crystal & symmetry & system & measured & functional & remark & result \\
\hline
portlandite (CaH2O2) & - & under biaxial strain of +3% in the (0001) plane & unstrained CaH2O2 (P-3m1): refractive index = 1.574 (at 589 nm); unstrained CaH2O2 (portlandite, P-3m1): size of the birefringence = 0.029 (optically negative) & LDA & - & average high-frequency dielectric constant 2.777; directionally averaged long-wavelength refractive index 1.666; signed birefringence (n_ε − n_ω) -0.091 \\
Mg2CdZn2O5 & Imm2 & - & - & GGA-PBEsol & doubtful & average high-frequency dielectric constant 4.610; directionally averaged long-wavelength refractive index 2.147 \\
rock-salt BaO & Fm-3m & - & electronic permittivity = 3.8 (rock-salt), refractive index = 1.98 (at 589.3 nm, 293 K) & GGA-PBEsol & - & average high-frequency dielectric constant 4.378; directionally averaged long-wavelength refractive index 2.092; signed birefringence (n_ε − n_ω) 0.000 \\
gallium nitride (GaN) & - & - & electronic permittivity = 5.35 (wurtzite, high-frequency), refractive index = 2.4 (wurtzite, at 555 nm, 300 K) & GGA-PBE & - & average high-frequency dielectric constant 5.767; directionally averaged long-wavelength refractive index 2.401 \\